Computed values

At the PBEsol level, the neutral F vacancy in matlockite-type BaFI (24-atom supercell) shows a net spin moment of the cell of 1 μB and a largest spin moment on one atom of 0.026 μB.
At the PBE level, Bi replacing Ti (site 1 of 2) in ordered Zr0.25Ti0.75O2 (Cmmm) (1/6 substitution) (remark: doubtful) shows a net spin moment of the cell of 0.496 μB and a largest spin moment on one atom of 0.111 μB.
At the r2SCAN level, Li substituting for Mg in Mg2ZnO3 (I4/mmm) (under +1.6% of biaxial strain in the (001) plane, 25% Li) shows a net spin moment of the cell of 1 μB and a largest spin moment on one atom of 0.207 μB.
At the PBE level, Bi substituting for Se in Cd3SeTe2 (Cm) (1 in 5) (remark: doubtful) shows a net spin moment of the cell of 0.226 μB and a largest spin moment on one atom of 0.046 μB.
At the PBE+D3(BJ) level, N replacing O in cadmium(II) oxide (CdO) (Fm-3m) (1/16 substitution) (remark: doubtful: the moment doesn't fit the electron count, so bands are partly filled on this k-mesh) shows a net spin moment of the cell of 0.852 μB and a largest spin moment on one atom of 0.332 μB.
At the PBE level, S replacing F (site 2 of 3) in Li6F5Cl (P2/m) (1/10 substitution) (remark: doubtful: the moment doesn't fit the electron count, so bands are partly filled on this k-mesh) shows a net spin moment of the cell of 0.759 μB and a largest spin moment on one atom of 0.351 μB.
At the PBEsol level, N replacing O in germanium oxide (GeO2) (I41/amd) (1/20 substitution) shows a net spin moment of the cell of 1 μB and a largest spin moment on one atom of 0.608 μB.
At the PBE level, a neutral Nb-on-Al antisite in AlNbO4 (Pnc2) (48-atom cell) shows a net spin moment of the cell of 2 μB and a largest spin moment on one atom of 0.894 μB.
According to PBEsol, the neutral Hf vacancy in ordered Hf0.5Zr0.5O2 (P-4m2) (24-atom supercell) has a net spin moment of the cell of 4 μB.
According to rev-vdW-DF2, the neutral Ga vacancy (site 1 of 3) in ordered In0.2Ga0.6Al0.2P (R3m) (40-atom supercell) (remark: doubtful: the moment doesn't fit the electron count, so bands are partly filled on this k-mesh) has a net spin moment of the cell of 1.124 μB and a largest spin moment on one atom of 0.250 μB.
At the LDA level, a neutral N vacancy (next to 4 Si) in GeSi5N8 (R-3m) (28-atom cell) (remark: doubtful) shows a net spin moment of the cell of 0.254 μB and a largest spin moment on one atom of 0.046 μB.
According to r2SCAN+rVV10, Pd replacing Co in CoVSi (F-43m) (12.5% Pd doping) (remark: doubtful) has a net spin moment of the cell of 0.259 μB and a largest spin moment on one atom of 0.039 μB.
According to rVV10, neutral S on the Ni site in nickel thiophosphate (NiPS3) (C2/m) (30-atom supercell) has a net spin moment of the cell of 2 μB and a largest spin moment on one atom of 1.197 μB.
At the PBEsol level, Bi substituting for Si in Ni2SiO4 (Fd-3m) (1 in 4) (remark: doubtful: the moment doesn't fit the electron count, so bands are partly filled on this k-mesh) shows a net spin moment of the cell of 15.52 μB and a largest spin moment on one atom of 1.517 μB.
At the r2SCAN+D3(BJ) level, B replacing C in ZnCaC2O6 (R-3) (1/8 substitution) shows a net spin moment of the cell of 1 μB and a largest spin moment on one atom of 0.164 μB.
According to mBJ, a substitutional B dopant in diamond (carbon) (1/32 substitution) (remark: doubtful) has a net spin moment of the cell of 0.339 μB and a largest spin moment on one atom of 0.030 μB.